{"compound": "beta-Si₃N₄", "system": "point defect N(Si), C1 geometry, q = 0", "method": "HSE06 at r2SCAN's lattice", "remark": "further local modes may be missing", "interatomic distance d_N–N from the defect N, averaged over 3 adjacent N atoms [Å]": 1.431}
{"compound": "wurtzite GaN", "space_group": "P63mc", "system": "N on Ga's site, charge +1, C3v symmetry", "method": "PBEsol at r2SCAN's lattice", "interatomic distance d_N–N from the defect N, averaged over 3 adjacent N atoms [Å]": 1.470}